Within r²SCAN, the Zr-Ta-Ir compound ZrTa4Ir5 [P4/mmm] is found to have an electrons per atom (filled shells, Zr 4d) of 3.1, a band centre from the Fermi level (filled shells, Zr 4d) of -2.56 eV, an electrons per atom (filled shells, Ta 5d) of 3.9, a band centre from the Fermi level (filled shells, Ta 5d) of -3.06 eV, an electrons per atom (filled shells, Ir 5d) of 7.9 and a band centre from the Fermi level (filled shells, Ir 5d) of -3.40 eV.
the V-Rh-Ir compound VRhIr4 [Cmmm] was studied in r²SCAN, where its electrons per atom (filled shells, V 3d) equals 3.8, its band centre from the Fermi level (filled shells, V 3d) equals -2.55 eV, its electrons per atom (filled shells, Rh 4d) equals 8.1, its band centre from the Fermi level (filled shells, Rh 4d) equals -3.49 eV, its electrons per atom (filled shells, Ir 5d) equals 7.9 and its band centre from the Fermi level (filled shells, Ir 5d) equals -3.66 eV.
LaPt7Sb2P2 [I4/mmm] was studied in r²SCAN, where its electrons per atom (filled shells, La 5d) equals 2.4, its band centre from the Fermi level (filled shells, La 5d) equals -3.92 eV, its electrons per atom (filled shells, La 4f) equals 0.3, its band centre from the Fermi level (filled shells, La 4f) equals -3.23 eV, its electrons per atom (filled shells, Pt 5d) equals 8.8 and its band centre from the Fermi level (filled shells, Pt 5d) equals -3.72 eV.
Within r²SCAN, the Ag-In-Al compound AgIn2Al [R3m] is found to have an electrons per atom (filled shells, Ag 4d) of 9.8, a band centre from the Fermi level (filled shells, Ag 4d) of -5.50 eV, an electrons per atom (filled shells, In 5s) of 1.2, a band centre from the Fermi level (filled shells, In 5s) of -5.12 eV, an electrons per atom (filled shells, In 5p) of 1.9 and a band centre from the Fermi level (filled shells, In 5p) of -3.84 eV.
IrBi4Br2 (iridium bismuth bromide) [C2/m] was studied in r2SCAN+rVV10, where its electrons per atom (filled shells, Br 4p) equals 5.4 and its band centre from the Fermi level (filled shells, Br 4p) equals -3.97 eV.
Tl2(OH)Br [P21/m] was studied in r2SCAN+rVV10, where its electrons per atom (filled shells, H 1s) equals 0.3, its band centre from the valence band top (filled shells, H 1s) equals -5.50 eV, its electrons per atom (filled shells, Br 4p) equals 5.4 and its band centre from the valence band top (filled shells, Br 4p) equals -1.86 eV.
Er2Ni3Si5 [Ibam] was studied in r²SCAN, where its electrons per atom (filled shells, Er 5d) equals 2.5, its band centre from the Fermi level (filled shells, Er 5d) equals -3.47 eV, its electrons per atom (filled shells, Ni 3d) equals 8.9, its band centre from the Fermi level (filled shells, Ni 3d) equals -2.93 eV, its electrons per atom (filled shells, Si 3p) equals 2.9 and its band centre from the Fermi level (filled shells, Si 3p) equals -4.41 eV.
SrZnSi (strontium zinc silicide) [P63/mmc] was studied in r²SCAN, where its electrons per atom (filled shells, Zn 3d) equals 10, its band centre from the Fermi level (filled shells, Zn 3d) equals -7.60 eV, its electrons per atom (filled shells, Si 3p) equals 4.2 and its band centre from the Fermi level (filled shells, Si 3p) equals -2.07 eV.
Within r²SCAN, the La-Zn-Al compound La2Zn7Al [P-4m2] is found to have an electrons per atom (filled shells, Al 3p) of 3.1 and a band centre from the Fermi level (filled shells, Al 3p) of -2.47 eV.
Within r2SCAN+rVV10, Ba2BiGeS5 [Cmc21] is found to have an electrons per atom (filled shells, Ba 5p) of 6.0, a band centre from the Fermi level (filled shells, Ba 5p) of -13.55 eV, an electrons per atom (filled shells, Bi 6s) of 2.0, a band centre from the Fermi level (filled shells, Bi 6s) of -11.37 eV, an electrons per atom (filled shells, Bi 6p) of 2.2 and an electrons per atom (filled shells, Ge 4s) of 1.5.
Within r2SCAN+rVV10, Ba2Ge2Bi [P4/mbm] is found to have an electrons per atom (filled shells, Ba 5p) of 6.0, a band centre from the Fermi level (filled shells, Ba 5p) of -13.59 eV, an electrons per atom (filled shells, Ge 4s) of 1.7, a band centre from the Fermi level (filled shells, Ge 4s) of -7.75 eV, an electrons per atom (filled shells, Ge 4p) of 3.3 and a band centre from the Fermi level (filled shells, Ge 4p) of -1.77 eV.
the Y-Zr-Cu compound YZrCu4 [P4/mmm] was studied in r²SCAN, where its electrons per atom (filled shells, Y 4d) equals 2.5, its band centre from the Fermi level (filled shells, Y 4d) equals -2.31 eV, its electrons per atom (filled shells, Zr 4d) equals 3.3, its band centre from the Fermi level (filled shells, Zr 4d) equals -2.35 eV, its electrons per atom (filled shells, Cu 3d) equals 9.7 and its band centre from the Fermi level (filled shells, Cu 3d) equals -3.30 eV.
Cs2SrNb2O7 (cesium strontium niobium oxide) [C2/m] was studied in r²SCAN, where its electrons per atom (filled shells, Cs 5p) equals 5.9, its band centre from the valence band top (filled shells, Cs 5p) equals -7.24 eV, its electrons per atom (filled shells, Nb 4d) equals 2.6, its band centre from the valence band top (filled shells, Nb 4d) equals -3.54 eV, its electrons per atom (filled shells, O 2p) equals 5.0 and its band centre from the valence band top (filled shells, O 2p) equals -2.11 eV.
the Pa-Tc-Al compound PaTc2Al [P4/mmm] was studied in r²SCAN, where its electrons per atom (filled shells, Al 3p) equals 1.9 and its band centre from the Fermi level (filled shells, Al 3p) equals -2.96 eV.
Within r2SCAN+rVV10, C16H13N3O6S [P-1] is found to have an electrons per atom (filled shells, C 2p) of 2.7, a band centre from the valence band top (filled shells, C 2p) of -4.77 eV, an electrons per atom (filled shells, H 1s) of 0.6, a band centre from the valence band top (filled shells, H 1s) of -5.56 eV, an electrons per atom (filled shells, O 2p) of 4.6 and a band centre from the valence band top (filled shells, O 2p) of -3.30 eV.
Ba2CuO2Br [R-3m] was studied in r2SCAN+rVV10, where its electrons per atom (filled shells, Ba 5p) equals 5.9, its band centre from the valence band top (filled shells, Ba 5p) equals -11.83 eV, its electrons per atom (filled shells, Cu 3d) equals 9.5, its band centre from the valence band top (filled shells, Cu 3d) equals -1.39 eV, its electrons per atom (filled shells, O 2p) equals 5.3 and its band centre from the valence band top (filled shells, O 2p) equals -2.52 eV.